Simulation summary

formula, system, method, remark, result
ZnTe (space group F-43m) doped with 2.8×10²⁰ cm⁻³ P occupying 1.56% of the Te sublattice, "neutral dopants in a periodic supercell, lattice constants fixed at the undoped r2SCAN+rVV10 values, without SOC", TASK on r2SCAN geometries, not checked against measurements, shift of the valence band edge on doping (aligned at the host's cores) 0.030 eV; spectral weight kept by the valence band edge 98 %; share of the valence band edge on P 2.0 %; shift of the conduction band edge on doping (aligned at the host's cores) 0.008 eV; spectral weight kept by the conduction band edge 99 %; share of the conduction band edge on P 0.9 %
P-4m2 InAlP2 with 3.4×10²⁰ Cd atoms/cm³ occupying 3.12% of the Al positions, "ordered-alloy model without spin-orbit coupling, periodic arrangement of neutral dopant atoms, undoped bulk r2SCAN cell dimensions", TASK on r2SCAN geometries, not checked against measurements, shift of the valence band edge on doping (aligned at the host's cores) 0.065 eV; spectral weight kept by the valence band edge 90 %; share of the valence band edge on Cd 2.0 %; shift of the conduction band edge on doping (aligned at the host's cores) 0.026 eV; spectral weight kept by the conduction band edge 98 %; share of the conduction band edge on Cd 0.2 %
P-4m2 InAlP2 with 3.4×10²⁰ Si atoms/cm³ occupying 3.12% of the In positions, "ordered-alloy model without spin-orbit coupling, periodic arrangement of neutral dopant atoms, undoped bulk r2SCAN cell dimensions", r2SCAN, not checked against measurements, shift of the valence band edge on doping (aligned at the host's cores) -0.018 eV; spectral weight kept by the valence band edge 97 %; share of the valence band edge on Si 0.1 %; shift of the conduction band edge on doping (aligned at the host's cores) -0.068 eV; spectral weight kept by the conduction band edge 91 %; share of the conduction band edge on Si 4.1 %
F-43m InP with [Ga_In] = 1.2×10²¹ cm⁻³ (6.25% of In sites), "neutral dopants in a periodic supercell, lattice constants fixed at the undoped r2SCAN+rVV10 values, without SOC", TASK on r2SCAN geometries, not checked against measurements, shift of the valence band edge on doping (aligned at the host's cores) -0.016 eV; spectral weight kept by the valence band edge 99 %; share of the valence band edge on Ga 1.1 %; shift of the conduction band edge on doping (aligned at the host's cores) -0.064 eV; spectral weight kept by the conduction band edge 99 %; share of the conduction band edge on Ga 4.2 %
diamond (Fd-3m) with Sb on 1.56% of the C sites (2.8×10²¹ cm⁻³), "periodic array of neutral dopants, at the undoped r2SCAN lattice, no spin-orbit coupling", HSE06 on r2SCAN geometries, not checked against measurements, shift of the valence band edge on doping (aligned at the host's cores) 0.142 eV; spectral weight kept by the valence band edge 88 %; share of the valence band edge on Sb 7.8 %; shift of the conduction band edge on doping (aligned at the host's cores) -0.266 eV; spectral weight kept by the conduction band edge 95 %; share of the conduction band edge on Sb 11 %
InGaZnO4 (space group R3m) doped with 1.4×10²¹ cm⁻³ As on 11.1% of the Ga sites, "gallium and zinc occupying different crystal layers, neutral dopant superlattice, r2SCAN cell parameters of the undoped host, site symmetry m (C_s), SOC excluded", HSE06 on r2SCAN geometries, "not checked against measurements; another form is close in energy, and other methods may prefer it", shift of the valence band edge on doping (aligned at the host's cores) -0.010 eV; spectral weight kept by the valence band edge 99 %; share of the valence band edge on As 0.1 %
ZnSe (space group F-43m) doped with 6.9×10²⁰ cm⁻³ As occupying 3.12% of the Se sublattice, "periodically doped with neutral impurities, r2SCAN cell parameters from before doping, excluding SOC", TASK on r2SCAN geometries, not checked against measurements, shift of the valence band edge on doping (aligned at the host's cores) 0.203 eV; spectral weight kept by the valence band edge 77 %; share of the valence band edge on As 13 %; spin splitting of the valence band edge (minority minus majority) 0.022 eV; shift of the conduction band edge on doping (aligned at the host's cores) 0.065 eV; spectral weight kept by the conduction band edge 99 %
P-4m2 GaAlAs2 with 3.4×10²⁰ C atoms/cm³ occupying 3.12% of the Al positions, "ordered-alloy model without spin-orbit coupling, periodic arrangement of neutral dopant atoms, undoped bulk r2SCAN cell dimensions", TASK on r2SCAN geometries, not checked against measurements, shift of the valence band edge on doping (aligned at the host's cores) 0.013 eV; spectral weight kept by the valence band edge 99 %; share of the valence band edge on C 0.3 %; spin splitting of the valence band edge (minority minus majority) 0.008 eV; shift of the conduction band edge on doping (aligned at the host's cores) -0.042 eV; spectral weight kept by the conduction band edge 91 %